Ta-doped InGaZnO4 (R3m, 6.25% of In sites, 7.7×10²⁰ cm⁻³), crystal with Ga and Zn in separate layers, periodic array of neutral dopants, at the undoped r2SCAN lattice, no spin-orbit coupling by r2SCAN meta-GGA (remark: not checked against measurements) -> mean energy of the lowest Ta d level in the conduction band (above the valence band edge) 3.38 eV, bottom of the lowest Ta d level in the conduction band (above the valence band edge) 3.24 eV, top of the lowest Ta d level in the conduction band (above the valence band edge) 3.42 eV, filling of the lowest Ta d level in the conduction band 0.0 %, share on Ta of the lowest Ta d level in the conduction band 55 %
SnO2 (tetragonal, P42/mnm) with 4.17% Ta occupancy of the Sn site (1.1×10²¹ cm⁻³), periodic array of neutral dopants, at the undoped r2SCAN lattice, no spin-orbit coupling by LAK on r2SCAN geometries (remark: not checked against measurements) -> mean energy of the lowest Ta d level in the conduction band (above the valence band edge) 3.73 eV, bottom of the lowest Ta d level in the conduction band (above the valence band edge) 3.67 eV, top of the lowest Ta d level in the conduction band (above the valence band edge) 3.91 eV, filling of the lowest Ta d level in the conduction band 0.0 %, share on Ta of the lowest Ta d level in the conduction band 59 %